Calculated properties

According to scalar-relativistic PBE0, an isolated pair of neutral Te and Ir atoms (lowest electronic state found, relative to the separate atoms) (remark: not checked against measurements) has an interaction energy at a separation of 0.9 Å of 503.1 eV, an interaction energy at a separation of 1 Å of 318.6 eV and an interaction energy at a separation of 1.1 Å of 204.2 eV.
According to scalar-relativistic MP2, the Ca + Tc system (two neutral atoms in free space) (pair energy minus the sum of the isolated-atom energies, lowest state found) (remark: not checked against measurements; far from CCSD(T), as second order isn't enough) has an interaction energy at a separation of 1.4 Å of 16.52 eV, an interaction energy at a separation of 1.5 Å of 9.457 eV and an interaction energy at a separation of 1.6 Å of 5.269 eV.
At the scalar-relativistic PBE0 level, the Cu + As system (two neutral atoms in free space) (pair energy minus the sum of the isolated-atom energies, lowest state found) (remark: not checked against measurements) shows an interaction energy at a separation of 0.25 Å of 9792.0 eV, an interaction energy at a separation of 0.3 Å of 6445.5 eV, an interaction energy at a separation of 0.35 Å of 4289.3 eV, an interaction energy at a separation of 0.4 Å of 2911.8 eV, an interaction energy at a separation of 0.45 Å of 2056.6 eV and an interaction energy at a separation of 0.5 Å of 1502.7 eV.
According to scalar-relativistic Hartree-Fock, the Rb + Sr system (two neutral atoms in free space) (pair energy minus the sum of the isolated-atom energies, lowest state found) (remark: not checked against measurements) has an interaction energy at a separation of 2.2 Å of 6.409 eV, an interaction energy at a separation of 2.4 Å of 4.232 eV, an interaction energy at a separation of 2.6 Å of 2.909 eV, an interaction energy at a separation of 2.8 Å of 2.094 eV, an interaction energy at a separation of 3 Å of 1.552 eV and an interaction energy at a separation of 3.25 Å of 1.097 eV.
At the scalar-relativistic CCSD(T) level, an isolated pair of neutral Si and Mo atoms (lowest electronic state found, relative to the separate atoms) (remark: not checked against measurements; less sure, as one determinant describes the pair poorly) shows an interaction energy at a separation of 1.3 Å of 26.79 eV.
At the scalar-relativistic MP2 level, the Nb + In system (two neutral atoms in free space) (pair energy minus the sum of the isolated-atom energies, lowest state found) (remark: not checked against measurements) shows an interaction energy at a separation of 0.9 Å of 355.6 eV, an interaction energy at a separation of 1 Å of 225.7 eV, an interaction energy at a separation of 1.1 Å of 148.0 eV, an interaction energy at a separation of 1.2 Å of 98.95 eV, an interaction energy at a separation of 1.3 Å of 66.61 eV and an interaction energy at a separation of 1.4 Å of 44.89 eV.
At the scalar-relativistic LDA level, the Be + Mo system (two neutral atoms in free space) (pair energy minus the sum of the isolated-atom energies, lowest state found) (remark: not checked against measurements) shows an interaction energy at a separation of 0.1 Å of 11412.3 eV, an interaction energy at a separation of 0.125 Å of 7859.5 eV, an interaction energy at a separation of 0.15 Å of 5679.1 eV, an interaction energy at a separation of 0.2 Å of 3314.6 eV, an interaction energy at a separation of 0.25 Å of 2151.6 eV and an interaction energy at a separation of 0.3 Å of 1466.3 eV.
According to scalar-relativistic r2SCAN, the Sr + Ta system (two neutral atoms in free space) (pair energy minus the sum of the isolated-atom energies, lowest state found) (remark: not checked against measurements; lacks spin-orbit coupling, which matters here) has an interaction energy at a separation of 1.8 Å of 7.198 eV, an interaction energy at a separation of 2 Å of 2.615 eV, an interaction energy at a separation of 2.2 Å of 0.614 eV, an interaction energy at a separation of 2.4 Å of -0.333 eV and an interaction energy at a separation of 2.6 Å of -0.758 eV.
According to scalar-relativistic LDA, the Rb + Ir system (two neutral atoms in free space) (pair energy minus the sum of the isolated-atom energies, lowest state found) (remark: not checked against measurements; lacks spin-orbit coupling, which matters here) has an interaction energy at a separation of 1.8 Å of 1.859 eV, an interaction energy at a separation of 2 Å of -0.907 eV, an interaction energy at a separation of 2.2 Å of -1.971 eV and an interaction energy at a separation of 2.4 Å of -2.417 eV.
At the scalar-relativistic PBE0 level, an isolated pair of neutral Ar and Cr atoms (lowest electronic state found, relative to the separate atoms) (remark: not checked against measurements) shows an interaction energy at a separation of 0.5 Å of 878.1 eV, an interaction energy at a separation of 0.6 Å of 518.1 eV, an interaction energy at a separation of 0.7 Å of 308.1 eV, an interaction energy at a separation of 0.8 Å of 181.9 eV, an interaction energy at a separation of 0.9 Å of 114.3 eV and an interaction energy at a separation of 1 Å of 76.61 eV.
At the scalar-relativistic r2SCAN level, an isolated pair of neutral Zn and Lu atoms (lowest electronic state found, relative to the separate atoms) (remark: not checked against measurements) shows an interaction energy at a separation of 0.8 Å of 418.2 eV, an interaction energy at a separation of 0.9 Å of 248.8 eV, an interaction energy at a separation of 1 Å of 153.7 eV, an interaction energy at a separation of 1.1 Å of 97.13 eV, an interaction energy at a separation of 1.2 Å of 62.09 eV and an interaction energy at a separation of 1.3 Å of 40.22 eV.
At the scalar-relativistic MP2 level, the Mn + Se system (two neutral atoms in free space) (pair energy minus the sum of the isolated-atom energies, lowest state found) (remark: not checked against measurements) shows an interaction energy at a separation of 0.9 Å of 171.5 eV, an interaction energy at a separation of 1 Å of 104.9 eV, an interaction energy at a separation of 1.2 Å of 41.48 eV, an interaction energy at a separation of 1.3 Å of 25.62 eV, an interaction energy at a separation of 1.4 Å of 15.68 eV and an interaction energy at a separation of 1.5 Å of 9.386 eV.